Simulation summary

## rhombohedral BaRhF₆ (R3̄)
r²SCAN results
net magnetic moment: 0.12 μB per atom

## monoclinic Cu₂SiS₃ (Cc), negative charge carriers (e⁻)
HSE06 + SOC results
Seebeck coefficient at 300 K (doping 1e+18 per cm³): -557 μV/K
Seebeck coefficient at 300 K (doping 1e+19 per cm³): -361 μV/K
Seebeck coefficient at 300 K (doping 1e+20 per cm³): -181 μV/K
Seebeck coefficient at 300 K (doping 1e+21 per cm³): -53 μV/K

## hexagonal VSe (P6₃/mmc), calculated at 300 K
r²SCAN results
frequency below which heat is carried (50%): 109 cm-1
frequency below which heat is carried (90%): 175 cm-1

## cubic ordered ZnTe₀.₁₂₅Se₀.₈₇₅ (F4̄3m)
r²SCAN results
elastic constant (C11): 87.1 GPa
elastic constant (C12): 50.7 GPa
elastic constant (C44): 40.1 GPa

## trigonal Sr₃Te₂Se (P3̄m1)
r2SCAN+rVV10 results
calculated band gap: 2.08 eV

## SrFe(SeO4)2 (P-1)
r2SCAN+U and HSE06 results
electronic permittivity: 3.10
ionic permittivity: 7.92
refractive index: 1.76
birefringence: 0.051
reflectance below the gap: 0.076
electronic polarisability: 15.3 Å³ per formula unit

## BiIn2S4 (P4/nnc), at 300 K
r2SCAN+rVV10 results
frequency below which heat is carried (50%): 29 cm-1
frequency below which heat is carried (90%): 98 cm-1

## triclinic BiZrO₄ (P1̄)
r2SCAN + SOC results
remark: The undoped crystal's own electrons and holes change the coefficient by 10 μV/K or more up to 10¹⁸ per cm³ at 900 K, and the second set's often at heavier doping and lower temperature too. Those values hang on the gap, and on giving electrons and holes the same relaxation time. r2SCAN usually makes a gap too narrow. HSE06 gives these bands a gap of 2.26 eV
undoped Seebeck coefficient (900 K): -692 μV/K

## alpha-YSF (P4/nmm)
r²SCAN results
rms displacement along one axis at 0 K (Y): 0.037 Å
rms displacement along one axis at 0 K (S): 0.047 Å
rms displacement along one axis at 0 K (F): 0.060 Å

## orthorhombic BiSc₂IrO₈ (Cmmm), calculated at 600 K
r²SCAN results
lattice thermal conductivity (a): 7.3 W/(m K)
lattice thermal conductivity (b): 6.1 W/(m K)
lattice thermal conductivity (c): 12 W/(m K)

## Cs4Fe2S5 (P-1)
HSE results
electronic permittivity: 4.05
refractive index: 2.01
birefringence: 0.281
reflectance below the gap: 0.113
electronic polarisability: 41.4 Å³ per formula unit

## trigonal SrMg₂As₂ (P3̄m1), calculated at 600 K
r2SCAN+rVV10 results
cubic forces at classical thermal displacements percent of harmonic: 25
four phonon percent of heat carrying phonons scattering: 14
tunnelling percent of conductivity: 3

## trigonal CaPtSbO₆ (P3̄1c)
r²SCAN results
nearest neighbours (Pt–O): 1.98 Å
nearest neighbours (Sb–O): 2.00 Å
nearest neighbours (Ca–O): 2.37 Å

## LaPdSbO6 (P312), electrons
HSE06 + SOC results
Seebeck coefficient at 300 K (doping 1e+18 per cm³): -660 μV/K
Seebeck coefficient at 300 K (doping 1e+19 per cm³): -462 μV/K
Seebeck coefficient at 300 K (doping 1e+20 per cm³): -272 μV/K
Seebeck coefficient at 300 K (doping 1e+21 per cm³): -116 μV/K

## trigonal Li₂NbF₆ (P3̄1m)
HSE results
electronic permittivity: 2.29
refractive index: 1.51
birefringence: 0.010
reflectance below the gap: 0.042
electronic polarisability: 6.95 Å³ per formula unit

## Ba2AuN2 (C2/c)
r²SCAN results
highest phonon frequency: 1338 cm-1
mean phonon frequency: 224 cm-1
Debye temperature of the mean phonon frequency: 429 K
widest phonon gap: 761 cm-1
zero point energy: 41.6 meV/atom
isochoric specific heat at 298 K: 0.220 J/(g K)

## tetragonal HfRh₄Zn₂In (P4/mmm)
PBEsol + SOC results
superconducting temperature at other mu star (0.10): 0.00 K
superconducting temperature at other mu star (0.16): 0.00 K

## BaSrAs2 (P-62m), at 300 K
r2SCAN+rVV10 results
lattice thermal conductivity within one 100 nm grain (a): 2.1 W/(m K)
lattice thermal conductivity within one 100 nm grain (b): 2.1 W/(m K)
lattice thermal conductivity within one 100 nm grain (c): 2.5 W/(m K)

## trigonal WSeS (P3̄m1), hole carriers
HSE06 + SOC results
highest power factor over relaxation time (300 K): 4.1 ×10¹⁰ W/(m K² s)
highest power factor over relaxation time (600 K): 12 ×10¹⁰ W/(m K² s)
highest power factor over relaxation time (900 K): 23 ×10¹⁰ W/(m K² s)

## NiPtS4 (P2/m)
r2SCAN+rVV10 results
rms displacement along one axis at 0 K (Ni): 0.039 Å
rms displacement along one axis at 0 K (Pt): 0.029 Å
rms displacement along one axis at 0 K (S): 0.047 Å

## ZrS (P4/nmm), at 600 K
r²SCAN results
median free path (heat carriers): 3.8 nm
median speed (heat carriers): 2.8 km/s
median lifetime (heat carriers): 1.3 ps

## Cr3O4 (I41/amd), at 600 K
r2SCAN+U results
lattice thermal conductivity: 7.9 W/(m K)
isotopically pure lattice thermal conductivity: 7.9 W/(m K)
lattice thermal conductivity in 100 nm grains: 4.9 W/(m K)
lattice thermal diffusivity: 2.2 mm²/s
isochoric heat capacity: 3.67 MJ/(m³ K)
heat capacity weighted anharmonic linewidth percent of frequency: 3.2

## wurtzite BeTe (P63mc)
r²SCAN results
energy above hull: 6 meV/atom
cohesive energy: 3.49 eV/atom
density: 5.01 g/cm³
formation energy with spin-orbit coupling: -0.447 eV/atom
experiment: BeTe (F-43m): cohesive energy 661 kJ/mol (heats of formation); BeTe (zincblende, F-43m): density 5.09 g/cm³ (calculated (X-ray) density)

## orthorhombic LaBiO₃ (Pnma), hole carriers
r2SCAN + SOC results
Seebeck coefficient at 300 K (doping 1e+18 per cm³): 532 μV/K
Seebeck coefficient at 300 K (doping 1e+19 per cm³): 335 μV/K
Seebeck coefficient at 300 K (doping 1e+20 per cm³): 153 μV/K
Seebeck coefficient at 300 K (doping 1e+21 per cm³): 41 μV/K